{"formula": "cubic As12LaOs4", "sg": "#204", "xc": "r2SCAN meta-GGA", "heat of formation [eV atom⁻¹]": -0.4}
{"formula": "C6H4O4N4", "sg": "P-1", "xc": "DD-RSH-CAM", "theoretical band gap [eV]": 4.0}
{"formula": "hexagonal CuThTl", "sg": "#186", "xc": "r2SCAN meta-GGA", "density [g/cm³]": 11.64, "energy relative to the most stable decomposition products [meV/atom]": 45, "atomisation energy per atom [eV atom⁻¹]": 4.18, "density of states at the Fermi energy [per eV per atom]": 0.24}
{"formula": "tetragonal CdInPt", "sg": "#131", "xc": "r2SCAN meta-GGA", "density [g/cm³]": 10.73, "energy relative to the most stable decomposition products [meV/atom]": 26, "atomisation energy per atom [eV atom⁻¹]": 3.51, "density of states at the Fermi energy [per eV per atom]": 0.38}
{"formula": "orthorhombic N2SiZn", "sg": "#26", "xc": "a calculation of effective masses (r2SCAN on HSE06's structure, without spin-orbit coupling)", "direction-averaged hole mass [m₀]": 1.24, "electron density-of-states effective mass [m₀]": 0.33, "electron effective mass in the lightest direction [m₀]": 0.34, "heaviest principal electron mass [m₀]": 0.34, "energy separation to the next conduction band at the CBM [eV]": 2.13, "DOS effective mass m_d* for holes [m₀]": 2.95}
{"formula": "SD-Li2NO2P", "xc": "r2SCAN meta-GGA", "high-frequency dielectric constant ε_∞": 2.85, "lowest Γ-point optical vibrational wavenumber [cm-1]": 203, "maximum phonon frequency ω_max at Γ (with NAC) [cm-1]": 1189}
{"formula": "tetragonal BiBr6Tl3", "sg": "#84", "xc": "r2SCAN+rVV10", "density [g/cm³]": 6.55, "energy relative to the most stable decomposition products [meV/atom]": 11, "atomisation energy per atom [eV atom⁻¹]": 2.77}
{"formula": "orthorhombic LiSn", "sg": "#51", "xc": "r2SCAN, from the optical spectrum", "plasma frequency ω_p of the free electrons [eV]": 7.09}
{"formula": "tetragonal BeLiP", "sg": "#129", "xc": "DFT-LDA", "absorption length at 30.4 nm (TDDFT) [nm]": 338.5, "absorption length at 58.4 nm (TDDFT) [nm]": 38.8, "30.4 nm reflectivity calculated with time-dependent DFT [%]": 0.14, "58.4 nm reflectivity calculated with time-dependent DFT [%]": 6.2, "ratio of the absorption depth at 30.4 nm to that at 58.4 nm": 8.7}
{"formula": "tetragonal Au2Pd", "sg": "#139", "xc": "r2SCAN meta-GGA", "mean atomic volume [A^3/atom]": 17}
{"formula": "Li3CuS2", "sg": "Ibam", "xc": "HSE06 hybrid DFT", "magnetization M [μ_B/atom]": 0.0}
{"formula": "rhombohedral BaC2CaO6", "sg": "#155", "xc": "r2SCAN, static, by perturbation theory", "static powder d_eff [pm/V]": 1.20, "maximum static SHG coefficient for parallel polarizations [pm/V]": 1.75}
{"formula": "tetragonal IOSm", "sg": "#129", "xc": "HSE06 hybrid DFT", "remark": "4f levels left out", "theoretical smallest direct gap [eV]": 4.70}
{"formula": "monoclinic AgRbS2Zn", "sg": "#14", "xc": "r2SCAN+rVV10", "mean atomic volume [A^3/atom]": 22}
{"formula": "cubic P4PdSi3", "sg": "#215", "xc": "r2SCAN+rVV10", "density [g/cm³]": 3.59, "atomisation energy per atom [eV atom⁻¹]": 4.33}
{"formula": "orthorhombic Cl2N2NbTa", "sg": "#25", "xc": "r2SCAN meta-GGA", "mean atomic volume [A^3/atom]": 18}